When Si-N bond breaking by H2O (NH3-assisted, aqueous, Si3N4 cluster model Si(NH2)F2-N(SiH3)2) (3 further explicit waters, etchant at 1 mol/L, associative path) is calculated with ωB97M-V/SMD//B3LYP-D4 (remark: this method missed its lab check), the Gibbs energy of the product complex relative to the separated reactants (25 °C) is -50.0 kJ/mol. When the aqueous cleavage of the Si-O bond of Si(OSiH3)F2-OSiH3 (a cluster model of SiO2) by H3PO4 (6 further explicit waters, etchant at 1 mol/L, associative path) is calculated with ωB97M-V/C-PCM//B3LYP-D4 (remark: this method missed its lab check), the Gibbs energy of the product complex relative to the separated reactants (25 °C) is 67.6 kJ/mol. When the aqueous oxidation of the Si-H bond of SiF3-H by peracetic acid with HF (3 further explicit waters, etchant at 1 mol/L, its parts already together, multistep oxidation) is calculated with ωB97M-V/C-PCM//B3LYP-D4 (remark: this method missed its lab check), the Gibbs energy of the product complex relative to the separated reactants (25 °C) is -465.4 kJ/mol. We ran PBE0-D3(BJ)/SMD//B3LYP-D4 on the SiF3-Ge(GeH3)3 + CH3C(O)OOH reaction in water (Si-Ge bond oxidation, cluster model of SiGe) (3 further explicit waters, etchant at 1 mol/L, multistep oxidation) (remark: this method missed its lab check) and found that its Gibbs energy of the product complex relative to the separated reactants (25 °C) is -419.8 kJ/mol. When Si–O scission in Si(OH)3-OH by H3PO4(aq) (6 further explicit waters, etchant at 1 mol/L, associative path) is calculated with r2SCAN-D4/SMD//B3LYP-D4 (remark: this method missed its lab check), the Gibbs energy of the product complex relative to the separated reactants (25 °C) is 10.8 kJ/mol. When Si-O scission by HF with H3PO4 (aqueous, SiO2 modeled as the cluster Si(OSiH3)(OH)2-OH) (3 further explicit waters, etchant at 1 mol/L, its parts already together, associative path) is calculated with r2SCAN-D4/SMD//B3LYP-D4 (remark: this method missed its lab check), the Gibbs energy of the product complex relative to the separated reactants (25 °C) is 0.8 kJ/mol. When the aqueous wet-etch step in which two HF together break the Si-O bond of the SiO2 model Si(OSiH3)3-OSiH3 (3 further explicit waters, etchant at 1 mol/L, its parts already together, associative path) is calculated with r2SCAN-D4/SMD//B3LYP-D4 (remark: this method missed its lab check), the Gibbs energy of the product complex relative to the separated reactants (25 °C) is 32.5 kJ/mol. When Si–Si bond scission by HF2⁻ in water for the silicon model cluster Si(OH)3–SiF3 (3 further explicit waters, etchant at 1 mol/L, associative path) is calculated with LC-ωPBE-D3(BJ)/SMD//B3LYP-D4 (remark: this method missed its lab check), the Gibbs energy of the product complex relative to the separated reactants (25 °C) is -97.8 kJ/mol. We ran LC-ωPBE-D3(BJ)/SMD//B3LYP-D4 on the aqueous cleavage of the Si-O bond of SiF3-OSi(OH)3 (a cluster model of SiO2) by water (6 further explicit waters, in pure water, associative path) (remark: this method missed its lab check) and found that its Gibbs energy of the product complex relative to the separated reactants (25 °C) is -2.4 kJ/mol. We ran ωB97M-V/C-PCM//B3LYP-D4 on the aqueous cleavage of the P-O bond of PO(OH)2-OSi(OH)3 (a cluster model of phosphosilicate glass) by water (3 further explicit waters, in pure water, associative path) (remark: this method missed its lab check) and found that its Gibbs energy of the product complex relative to the separated reactants (25 °C) is -5.3 kJ/mol. When the aqueous cleavage of the Si-O bond of Si(OSiH3)3-OH (a cluster model of SiO2) by HO2⁻ (keeping its O-O bond) (3 further explicit waters, etchant at 1 mol/L, associative path) is calculated with ωB97M-V/C-PCM//B3LYP-D4 (remark: this method missed its lab check), the Gibbs energy of the product complex relative to the separated reactants (25 °C) is 15.7 kJ/mol. We ran r2SCAN-D4/SMD//B3LYP-D4 on H3PO4 attack on a Ga(OH)2(H2O)-AsH2 cluster representing GaAs with Ga–As bond rupture in aqueous medium (4 further explicit waters, etchant at 1 mol/L, a path on which the metal first binds the new group) (remark: this method missed its lab check; includes the metal's uptake of water; the metal may hold too few waters) and found that its Gibbs energy of the product complex relative to the separated reactants (25 °C) is -27.6 kJ/mol. We ran LC-ωPBE-D3(BJ)/SMD//B3LYP-D4 on Sc–O bond cleavage in Sc(OH)2(H2O)-OSc(OH)2(H2O) (a cluster model of Sc2O3) by OH⁻ in aqueous solution (3 further explicit waters, etchant at 1 mol/L, hydrolysis) (remark: this method missed its lab check; includes the metal's uptake of water; the metal may hold too few waters; forms with a further bridge, which can be much lower, were left out) and found that its Gibbs energy of the product complex relative to the separated reactants (25 °C) is -51.9 kJ/mol. When H3O⁺-assisted hydrolysis of Si(OH)F2–OSiH3 (a cluster mimicking SiO2) at the Si–O bond in water (4 further explicit waters, etchant at 1 mol/L, associative path) is calculated with LC-ωPBE-D3(BJ)/SMD//B3LYP-D4 (remark: this method missed its lab check; probably too high, as the hydronium must stay beside the bond), the Gibbs energy of the product complex relative to the separated reactants (25 °C) is 42.7 kJ/mol. We ran r2SCAN-D4/SMD//B3LYP-D4 on the aqueous cleavage of the Si-O bond of SiF3-OSiH3 (a cluster model of SiO2) by water (helped by H2PO4⁻) (3 further explicit waters, etchant at 1 mol/L, associative path) (remark: this method missed its lab check) and found that its Gibbs energy of the product complex relative to the separated reactants (25 °C) is -7.6 kJ/mol. We ran r2SCAN-D4/SMD//B3LYP-D4 on Hf–O bond cleavage in Hf(OH)3-OHf(OH)3 (a cluster model of HfO2) by HF2⁻ in aqueous solution (4 further explicit waters, etchant at 1 mol/L, a path on which the metal first binds the new group) (remark: this method missed its lab check; includes the metal's uptake of water; the metal may hold too few waters; forms with a further bridge, which can be much lower, were left out) and found that its Gibbs energy of the product complex relative to the separated reactants (25 °C) is -163.5 kJ/mol. We ran r2SCAN-D4/SMD//B3LYP-D4 on Si–O bond cleavage in Si(OSiH3)F2-OSiH3 (a cluster model of SiO2) by HF2⁻ in aqueous solution (4 further explicit waters, etchant at 1 mol/L, associative path) (remark: this method missed its lab check) and found that its Gibbs energy of the product complex relative to the separated reactants (25 °C) is -9.4 kJ/mol.